DFT results

AgSi4 (Fmmm), (100) surface, 7.4 Å film by SCC-DFTB (tight binding) => calculated bandgap 0.00 eV
W4Mo (Fmmm), (010) surface, 6.7 Å film by SevenNet-l3i5 (machine-learned potential) => surface energy σ 3.02 J/m2
ReFe<sub>3</sub>, slab model of the (0001) surface, approximately 10 Å in thickness, {0001}-oriented in the parent hexagonal frame, ruthenium in place of the outermost iron by PBE (remark: doubtful) => N(E) within ~0.2 eV of E<sub>F</sub> 1.050 states/eV per atom
Zr2Ga (I4/mcm), neutral Ga-on-Zr antisite, 24-atom cell, Zr-rich by PBE => ΔE<sub>f</sub> 2.05 eV
Cs<sub>3</sub>CuO (P6<sub>3</sub>/mmc) by PBE0 => calculated bandgap 3.08 eV
LaYNb<sub>2</sub>O<sub>8</sub> (C2), neutral V<sub>Nb</sub> defect (site 1 of 2), 24-atom host supercell by PW91 => net μ<sub>spin</sub> per cell 4.996 Bohr magnetons, largest single-site spin moment (m<sub>max</sub>) 0.806 Bohr magnetons
HfIr3CoRh2As4 (Pm) by PBE => mean separation ⟨d⟩ between rhodium and its 2 closest neighbors 2.445 Å, mean separation ⟨d⟩ between cobalt and its 2 closest neighbors 2.440 Å
SnO<sub>2</sub> (P4<sub>2</sub>/nmc), (100) face, 7.2 Å thick layer by PBE => surface energy σ 0.83 J/m2
Ti2AuCu (P4mm), Zr substituting for Ti (next to 2 Au, 4 Cu and 8 Ti), 6.25% Zr by WC => N(E) within ~0.4 eV of E<sub>F</sub> 0.592 states/eV per atom
ordered In<sub>0.25</sub>Ga<sub>0.75</sub>Se (P3m1), Al<sub>In</sub> defect, site fraction 1/4 by LAK (remark: doubtful: it includes the strain energy of another functional's geometry) => ΔE<sub>sub</sub> -0.47 eV
C15b ZrNi<sub>5</sub>, Y<sub>Zr</sub> defect, site fraction 1/4 by PBE => largest single-site spin moment (m<sub>max</sub>) 0.329 Bohr magnetons
Mo2AsP (Pmn21), (100) surface, 5.0 Å film by LDA (remark: doubtful: it includes the strain energy of another functional's geometry) => surface energy σ 2.11 J/m2